DFT results

We ran spin-polarized r2SCAN+rVV10 on geometries relaxed without spin on (001)-oriented polar orthorhombic Hf0.5Zr0.5O2 (space group Pca2_1) between short-circuited titanium-terminated TiN(111) electrodes (8 cation planes thick, ordered alloy, rock-salt TiN strained to fit the film, abrupt single-domain model, polarization counted from cubic fluorite, with Pt in place of the metal of the electrode's first plane at its top interface) (remark: not checked against measurements; an electrode reconstructed) and found that its energy difference between the polarities (polarized up minus down) is -2.22 J/m².